formula, symmetry, case, method, result
orthorhombic SnCu2Te3, Imm2, -, MN15-L, average DOS within approximately ±0.2 eV of the Fermi level 0.066 states/eV per atom
rhombohedral CuPdSr2, R3m, -, vdW-DF-cx, atomic volume 31 Å³/atom
monoclinic TiKO3, C2/m, at the lattice parameters of KHfO3, HSE06, mean NN distance 1.901 Å; Ti-site bond length averaged over the 6 nearest neighbours 2.074 Å
hexagonal CuLuO2, P63/mmc, -, r2SCAN+D3(BJ)-ATM, static εr 10
monoclinic TiZrSe2S2, P2/m, -, r2SCAN+D3(BJ), Γ-point frequency of the computational cell's topmost phonon branch 338.6 cm⁻¹
half-Heusler PtTiGe, -, +1% [001] uniaxial strain, r²SCAN, atomic volume 18 Å³/atom
tetragonal Al3GaIn4As8, P-4m2, -, r²SCAN, atomic volume 25 Å³/atom
monoclinic AlCuSSe, Cc, -, PBEsol, transverse sound velocity vt of the polycrystalline aggregate 2.769 km s⁻¹; θD^el 342.7 K